the reaction Ta((CH3)3CN)(N(CH3)2)(NH)* → Ta((CH3)3CN)(NH)* + N(CH3)2* on N-terminated ε-TaN(10-11) was studied in rev-vdW-DF2 (remark: this method missed its lab check; the saddle has no imaginary mode on a rigid slab; the barrier may be too low, as DFT didn't follow the whole path), where its E_a from the adsorbed reactant equals 1.09 eV.
An O atom (bonded to 2 In and 1 Ga; 3.35 Å from the defect) at interstitial H (charge -1; as a hydroxyl; nearest metals Zn at 2.4 Å, Ga at 2.5 Å, In at 2.6 Å, In at 2.7 Å and In at 2.8 Å) in a-In–Ga–Zn–O with cation ratio In:Ga:Zn = 5:1:3 was studied in HSE06 on r²SCAN geometries (remark: such values missed their lab check; a learned potential made the glass; metals trap two of the electrons, and in HSE06 such forms are almost never as stable as charge +1), where its electric quadrupole coupling constant C_Q of the O-17 nucleus equals 5.25 MHz.
An O atom (bonded to 1 In, 1 Ga and 1 Zn; to 2 In, 1 Ga and 1 Zn without the defect; 2.36 Å from the defect) at an O vacancy (charge +2; the missing O was bonded to 2 In and 1 Zn; nearest metals In at 2.2 Å, Zn at 2.3 Å, In at 2.4 Å, Ga at 3.2 Å and In at 3.5 Å) in low-density non-crystalline InGaZnO₄ (mass density 4.75 g/cm³) was studied in r2SCAN (remark: not checked against measurements; a learned potential made the glass; includes a lasting rearrangement of the glass; without the cell's charged background, about 0.2 eV higher per unit of positive charge; with the core hole its sign may differ), where its initial-state chemical shift of the O 1s binding energy from its mean in the defect-free film equals 0.36 eV and its O 1s binding energy shift without final-state effects, relative to the same atom in the absence of the defect equals 0.39 eV.
Within r²SCAN+rVV10//rev-vdW-DF2, splitting of chemisorbed CH₃N(CH₃)CH₂CH₂NCH₃ into adsorbed CH₃N(CH₃)CH₂CH₂NCH₂ and a hydrogen adatom on Si-terminated CoSi₂(111) (remark: the same calculation in rev-vdW-DF2 missed its lab check) is found to have an E_a from the adsorbed reactant of 1.34 eV.